Simulation summary

NaTlO in Pmmn
functional: MACE-MPA-0 (machine-learned potential)
remark: doubtful: it relaxed to a cell whose proportions differ from the given one's by over 8%
polycrystalline shear modulus in the Voigt-Reuss-Hill approximation: 11.25 GPa
isotropic Young's modulus in the Voigt–Reuss–Hill (VRH) scheme: 27.63 GPa
VRH Poisson's ratio: 0.228
polycrystalline longitudinal sound velocity: 2.292 km s⁻¹
speed of sound (shear waves, polycrystal): 1.361 km s⁻¹
Debye temperature from elastic constants: 159.7 K

double perovskite Ba2CuOsO6
functional: DFT (PBEsol)
calculated band-gap energy: 0.00 eV

ScAuAl in P-62c, -0.8% (10-10) biaxial strain
functional: r2SCAN meta-GGA
cell volume per atom: 18.3 A^3/atom

Tl8Al in I4/mmm
functional: DFT (PBEsol)
enthalpy of formation: 0.08 eV atom⁻¹

MnFeCoNi in I-4m2, at a pressure of 3 GPa
functional: DFT-LDA
cell volume per atom: 9.9 A^3/atom

CdB2O4 (cadmium metaborate) in I4/m, uniaxial [001] strain of -3.6%
functional: G0W0+BSE
E_b (lowest direct exciton): 0.718 eV
n(589 nm) with excitonic effects: 1.793

ordered Sn0.5Ge0.5S0.5Se0.5 in Pm
functional: rev-vdW-DF2
calculated minimum direct energy gap: 0.846 eV

Hf6C3N in C2
functional: PET-OMAD-S (machine-learned potential)
K_0: 174 GPa

Ti6IrPt in Pm-3
functional: SevenNet-l3i5 (machine-learned potential)
K_0: 172 GPa

Mn2GeCl6 in C2/m, ↑↑↓↓
functional: rVV10
magnetization M: 0.00 μ_B/atom

rhombohedral graphite (C) in R-3m, +1% uniaxial strain along [11-20], other dimensions held
functional: rev-vdW-DF2
ΔE vs. the undeformed cell: 2.768 meV atom⁻¹
σ (uniaxial, tension positive): 10.27 GPa

Ti9Hg3CN2 in P-3m1
functional: DFT (PBEsol)
cell volume per atom: 14.2 A^3/atom

PdSn3Bi3 in I4mm
functional: OFR2
remark: doubtful: it includes the strain energy of another functional's geometry
enthalpy of formation: 0.03 eV atom⁻¹

TiFeN in P4/nmm, parallel spins
functional: sX-LDA
calculated band-gap energy: 0.00 eV

HfNi6Ge6 in P6/mmm
functional: DFT (PBEsol)
C33: 383.4 GPa
C44: 65.40 GPa
VRH Poisson's ratio: 0.316
polycrystalline longitudinal sound velocity: 5.321 km s⁻¹
speed of sound (shear waves, polycrystal): 2.759 km s⁻¹
Debye temperature from elastic constants: 390.3 K

LaP (lanthanum phosphide) in Fm-3m, in the unit cell of AmP
functional: HSE06 hybrid DFT
calculated band-gap energy: 0.00 eV

H2Ca2O3 in P-3m1, uniaxial [11-20] strain of +1.6%
functional: HSE06 hybrid DFT
CBM effective mass: 0.50 m_e

Cd2InSbO6 in R3, uniaxial [0001] strain of +1.5%
functional: HSE06 hybrid DFT
calculated minimum direct energy gap: 2.341 eV
reciprocal of the direction-averaged inverse hole effective mass: 2.205 m_e
ΔE vs. the undeformed cell: 1.214 meV atom⁻¹
σ (uniaxial, tension positive): 2.255 GPa

Li2CdSiS2Se2 in Cc, +0.75% biaxial strain in the (001) plane
functional: r2SCAN meta-GGA
cell volume per atom: 22.4 A^3/atom

Sn3SeTe2 in P-3m1, P-3m1 chemical order, 17% hetero-pairs
functional: HSE06 hybrid DFT
calculated band-gap energy: 0.00 eV

Zr4Te5S in C2/m
functional: r2SCAN meta-GGA
shortest center-to-vertex distance in the S coordination polyhedron: 2.512 Å
longest S bond length in the first coordination shell: 2.592 Å

1T-Lu2CCl2
functional: MACE-MPA-0+D3(BJ) (machine-learned potential)
C44: 4.48 GPa
VRH Poisson's ratio: 0.276

ScPt2Cu in P4/mmm, in the unit cell of ScPt2Hg
functional: DFT (PBEsol)
reflectance (589 nm): 63.11 %
n(589 nm): 3.332
extinction coefficient k at 589 nm: 4.167
n(193 nm): 1.016
extinction coefficient k at 193 nm: 1.796

BeMg2Se2Te in P3m1
functional: r2SCAN meta-GGA
calculated band-gap energy: 2.89 eV

C4H6N6O3 in C2/c, +1.2% biaxial strain in the (001) plane
functional: r2SCAN meta-GGA
remark: doubtful
reciprocal of the direction-averaged inverse hole effective mass: 4.719 m_e

YMnFeGe2 in I-4m2, +0.75% biaxial strain in the (001) plane
functional: r2SCAN meta-GGA
remark: doubtful
orbital moment of the most magnetic element: 0.013 μB
ΔE vs. the undeformed cell: 1.186 meV atom⁻¹
average in-plane stress (σ_xx + σ_yy)/2 (tensile > 0): 1.362 GPa

Na2CN2 in C2/m
functional: PBEsol+D3
calculated band-gap energy: 2.91 eV

Pb2ZnGe2O7 in P-421m
functional: HSE06 hybrid DFT
calculated minimum direct energy gap: 3.588 eV

PdTi in Pm-3m, at a pressure of 16 GPa
functional: DFT (PBEsol)
density of states within about 0.2 eV of the Fermi energy: 1.423 states/eV per atom
average Fermi velocity: 3.932 10⁵ m/s
C11: 188.1 GPa
C12: 263.3 GPa
C44: 69.67 GPa

LaCmBr3Cl3 in P-6, uniaxial [11-20] strain of +1.5%
functional: HSE06 hybrid DFT
highest spin moment of any atom: 6.788 μB

InAl5As3P3 in P3m1
functional: MACE-MPA-0 (machine-learned potential)
C44: 29.29 GPa
VRH Poisson's ratio: 0.313
Vickers hardness (empirical model): 5.273 GPa
polycrystalline longitudinal sound velocity: 6.099 km s⁻¹
speed of sound (shear waves, polycrystal): 3.183 km s⁻¹
Debye temperature from elastic constants: 374.0 K

La2NiZnO6 in C2/m
functional: RPA@r2SCAN
remark: doubtful: it includes the strain energy of another functional's geometry
enthalpy of formation: -2.47 eV atom⁻¹